- AlTh2 in No. 140: r²SCAN+rVV10 E_f -0.24 eV/atom
- NaLa(SO4)2·H2O in P3121: HSE computed Eg 7.74 eV
- TiBeSi in P-6m2: r²SCAN magnetic moment per atom 0.00 μ_B/atom
- CuI in P4/nmm: r²SCAN, averaged at 300 K avg. mh* 0.77 m_0; vs experiment: CuI (F-43m): hole mass = 1.4 m_e (from emission band temperature shift, exciton-electron collision emission)